First-principles data

Compound  Space group  System  Method  Remark  Result
cubic CoPt7  Fm-3m  -  PET-OMat-S (machine-learned potential)  -  energy of mixing from Co and Pt in the Fm-3m structure -32.37 meV/atom; Poisson's ratio (Hill average) 0.370; longitudinal speed of sound in a polycrystal 3.961 km/s; transverse speed of sound in a polycrystal 1.798 km/s; elastic Debye temperature 243.7 K
monoclinic Ta3Si5C8  Pm  neutral Va_Si center (site 4 of 5), cell size N_atoms = 32  r2SCAN  -  mean outward shift of the defect site's first shell of neighbours 0.213 Å; largest shift of a host atom 0.264 Å
monoclinic TaAu5 (100) surface  C2/m  17.9 Å thick layer  HISS  -  density of states within about 0.2 eV of the Fermi level 0.342 states/eV per atom
Nb4SiBi2  -  film, in (100) orientation,, film thickness ~10 Å, plane indexed on the ordered lattice, V replacing the outermost Nb atoms  PBEsol  -  work function 4.50 eV
thortveitite-type Ca2As2O7 (110) surface  -  16.6 Å thick layer  HSE06  -  mean distance to the nearest neighbour 1.785 Å; distance between the film's outermost nuclei 15.52 Å; shortest distance between two atoms 1.654 Å
orthorhombic Co2WSiGe  Cmcm  -  HSE06  -  formation energy 0.28 eV/atom
triclinic Ca2Rh2In7Sn  P1  closely spaced impurity pair  HSE06  doubtful: it includes the strain energy of another functional's geometry  interaction energy of the pair (negative for attraction) 0.273 eV
monoclinic CdC4N2H4Cl2  C2/m  Te_Cl center, on 1 of 4 sublattice sites  r2SCAN+D4  doubtful: it includes the strain energy of another functional's geometry  substitution energy 3.10 eV
PuOsB4  Cmmm  -  HSE12s  not the ground state  magnetic moment 0.83 μB/atom
monoclinic TiCu3O4  P2/m  neutral Va_O center (3-fold site), cell size N_atoms = 32  PBEsol  -  density of states within about 0.4 eV of the Fermi level 0.296 states/eV per atom; spin polarisation near the Fermi level -22.02 %; net spin moment of the cell 2 μB; largest spin moment on one atom 0.516 μB
monoclinic ordered Cd0.4Hg0.2Zn0.4S  Cm  -  HSE06  -  mean distance from Hg to its 4 nearest neighbours 2.555 Å; mean distance from Cd to its 4 nearest neighbours 2.539 Å
tetragonal EuZnSbF (100) surface  P4/nmm  8.5 Å thick layer  HSE06  doubtful: it includes the strain energy of another functional's geometry  surface energy 0.58 J/m2